First-principles data

| crystal | case | theory | remark | result |
|---|---|---|---|---|
| bare tungsten(110) | reaction Hf(OiPr)4 → Hf(OiPr)3* + OiPr* (Hf(OiPr)4 = tetraisopropoxohafnium) at a full inhibitor layer of aniline (bound by aniline → C6H6N* + ½ H2; 2.7 per nm²), less one molecule per cell,, slab cell with a surface area of 1.48 nm² | r2SCAN+rVV10 | not checked against measurements; a lower path may exist; an unconfirmed saddle | ΔE‡ relative to the separated reactants -1.35 eV; reaction barrier from the adsorbed state 0.13 eV; inhibitor-induced shift in transition-state energy (inhibited minus uninhibited surface, each at its best site) 2.13 eV |
| TiN(100) (clean surface) | reaction [I]* + Ru(EtCp)2 → EtCp* + [I]Ru(EtCp)* (Ru(EtCp)2 = bis(ethylcyclopentadienyl)ruthenium) at a full inhibitor layer of iodoethane (bound by EtI → C2H5* + I*; 1.7 per nm²), less one molecule per cell,, slab cell with a surface area of 1.78 nm² | optB88-vdW//r2SCAN+rVV10 | not checked against measurements | ΔE‡ relative to the separated reactants 0.33 eV; reaction barrier from the adsorbed state 1.95 eV; energy change of reaction from isolated reactants to adsorbed products -0.37 eV; reaction energy including product desorption, relative to the separated reactants 1.74 eV |
| a-HfO2 with an OH site density of 6.7 sites/nm² | reaction O-H* + LaCp3 → O-La(C5H5)2* + CpH (LaCp3 = tris(cyclopentadienyl)lanthanum) at a full inhibitor layer of aniline (bound by aniline + OH* → C6H6N* + H2O; 4.2 per nm²), slab cell with a surface area of 1.19 nm² | optB88-vdW//r2SCAN+rVV10 | not checked against measurements; a surface atom is drawn up, over an unknown barrier; an unconfirmed saddle; one patch of a glass that a learned potential made | ΔE‡ relative to the separated reactants 1.45 eV; reaction barrier from the adsorbed state 2.58 eV; inhibitor-induced shift in transition-state energy (inhibited minus uninhibited surface, each at its best site) 2.76 eV |
| bare ruthenium(0001) | reaction [C4H11O3Si]H* + HfCl4 → [C4H11O3Si]HfCl3* + HCl at a full inhibitor layer of butyltrihydroxysilane (bound by Si(nBu)(OH)3 → SiC4H11O3* + ½ H2; 5.1 per nm²), slab cell with a surface area of 1.57 nm² | optB88-vdW//r2SCAN+rVV10 | not checked against measurements | ΔE‡ relative to the separated reactants 0.83 eV; reaction barrier from the adsorbed state 1.32 eV; energy change of reaction from isolated reactants to adsorbed products 0.78 eV; reaction energy including product desorption, relative to the separated reactants 0.68 eV |
| bare copper(110) | reaction [C4H9S]* + MoO2Cl2 → Cl* + [C4H9S]MoO2Cl at a full inhibitor layer of butanethiol (bound by BuSH → C4H9S* + ½ H2; 5.6 per nm²), slab cell with a surface area of 1.08 nm² | optB88-vdW//r2SCAN+rVV10 | not checked against measurements; a lower path may exist; the top may be a constrained point on the way into the layer | ΔE‡ relative to the separated reactants 2.18 eV |
| a-SiO2 with an OH site density of 4.1 sites/nm² | reaction O-[C3H9Si]* + Si(OH)(OtBu)3 → O-Si(OtBu)3* + [C3H9Si]OH (Si(OH)(OtBu)3 = tris(tert-butoxy)(hydroxy)silane) at a full inhibitor layer of (dimethylamino)trimethylsilane (bound by SiMe3(NMe2) + H* → SiC3H9* + C2H7N; 2.8 per nm²), slab cell with a surface area of 1.45 nm² | r2SCAN+rVV10 | not checked against measurements; from a constrained structure, not a true saddle; one patch of a glass that a learned potential made; the slab has a lower form | ΔE‡ relative to the separated reactants 2.89 eV; reaction barrier from the adsorbed state 3.63 eV |